First-principles data

| Formula | Case | Theory | Result |
|---|---|---|---|
| gas-phase ligand-exchange TS for YCl3 + SiH2Cl2 → YHCl2 + SiHCl3 | singlet PES, step 1/2 | ωB97X-D3(BJ) | r(Y–Cl) of the scissile bond 2.62 Å; Mayer bond index of the Y-Cl bond that the reaction cleaves 0.53; r(Si–H) of the scissile bond 1.54 Å; Mayer bond index of the Si-H bond that the reaction cleaves 0.74; distance between the Y and H atoms that become bonded in the reaction 2.23 Å; bond order (Mayer) of the Y–H bond formed on going from reactants to products 0.18 |
| gas-phase reaction of YCl3 with CH3CH(CH3)OH to form Y(CH3CH(CH3)O)Cl2 by proton transfer and HCl elimination | - | ωB97X-D3(BJ) | length of the reacting Y–Cl bond in the first reactant 2.43 Å; Mayer bond order (MBO) of the reactive Y–Cl bond in the first reactant 1.02; net charge on the Y atom in reactant 1 by Hirshfeld partitioning 0.87 e; reacting H-O bond distance in reactant 2 0.96 Å; H-O Mayer BO (reacting bond, reactant 2) 0.98 |